| Crystal | Symmetry | Case | Functional | Remark | Result |
|---|---|---|---|---|---|
| BiCdCsBr₆ | P-31c, no. 163 | - | LAK | - | calculated band gap 4.14 eV |
| SiHBr3 | P63 | - | MACE-MPA-0+D3(BJ) (machine-learned potential) | - | atomic volume 29.8 Å3/atom |
| GaLi₂RhSc₄ | R-3m, no. 166 | - | PBEsol | - | E_form -0.44 eV atom⁻¹ |
| Al₃GaY₃P₇ | R3m, no. 160 | - | PET-MAD-S 1.6 (machine-learned potential) | without LO-TO splitting | highest-frequency Γ mode without LO–TO splitting 450 cm-1 |
| Al₂GeSe | I-42d, no. 122 | -1.6% biaxial strain in the (001) plane | PBEsol | - | conduction-band effective mass 0.32 m_0 |
| Au₂CoMg₃ | P4/mmm, no. 123 | - | PET-OMat-S (machine-learned potential) | - | E_form -0.33 eV atom⁻¹ |
| Pb₄MgS₅ | R-3m, no. 166 | - | HSE06 | - | calculated minimum vertical band gap 1.097 eV |
| zirconium orthogermanate (ZrGeO₄) | Cmmm, no. 65 | - | r²SCAN | - | hole conductivity effective mass (directional harmonic mean) 1.709 m_0 |
| InK₂ | P6/mmm, no. 191 | - | PBEsol | - | bulk modulus 10 GPa |
| Bi₃SbTe₆ | R-3m, no. 166 | at 2 GPa | HSE06 | - | calculated minimum vertical band gap 0.530 eV |
| C6H4S4 | P-1 | at 1 GPa | rVV10 | - | lowest Γ-point phonon frequency excluding acoustic modes (imaginary reported as negative) 30.01 cm-1 |
| VHf₂Si₂ | P4/mbm, no. 127 | - | r²SCAN | doubtful: two programs disagree under PBEsol | absorption index k at 589 nm 2.852 |
| C₁₂O₁₂Ru₄S₄ | I-43m, no. 217 | at 4.5 GPa | GLLB-SC | doubtful | hole conductivity effective mass (directional harmonic mean) 4.972 m_0 |
| AlPtV | P6₃/mmc, no. 194 | spins ferromagnetic | r²SCAN | doubtful | net spin moment 0.76 μ_B/atom |
| Co₈WTa₃ | R3m, no. 160 | spins ferromagnetic | optB86b-vdW | - | net spin moment 0.06 μ_B/atom |
| TiCsI₃ | P6₃/mmc, no. 194 | - | LDA | - | calculated band gap 0.00 eV |
| CoZn6Pd | P4/mmm | at 20 GPa | r²SCAN | - | (V − V_0)/V_0 -10.60 % |
| VRbCs₂OF₅ | I4mm, no. 107 | - | r²SCAN | - | conduction-band effective mass 4.46 m_0 |
| Al₄AgCo₃ | P4/mmm, no. 123 | at 6 GPa | r²SCAN | - | unit-cell edge length a 2.789 angstrom; unit cell dimension c 12.40 angstrom; density 6.757 g/cm3; mean nearest-neighbour (NN) spacing 2.463 angstrom; distance from cobalt to the closest atom in its first coordination shell 2.411 angstrom; largest Co–ligand distance in the first coordination shell 2.438 angstrom |
| Cu₄Ag₃ | I4/mmm, no. 139 | -1% biaxial strain in the (001) plane | r²SCAN | - | strain component in the direction normal to (001) 1.766 % |
| α-germanium(II) telluride | - | +1.5% shear strain between [1-100] and [11-20] | OFR2 | - | E_strain 0.871 meV atom⁻¹; stress in shear 0.639 GPa |
| CrB-type niobium monoboride | Cmcm, no. 63 | - | r2SCAN-L | - | reflectance (589 nm) 52.22 %; n at 589 nm 3.167; absorption index k at 589 nm 3.025; n at 193 nm 1.943; absorption index k at 193 nm 2.464 |
| Sb₂Se | C2/m, no. 12 | - | PBEsol | - | atomic volume 30.2 Å3/atom |
| NbHf₂Te₆ | P-31c, no. 163 | - | MS-PBEl | doubtful: it includes the strain energy of another functional's geometry | ΔE relative to the P-31m ordered structure (67% unlike pairs) 0.390 meV atom⁻¹ |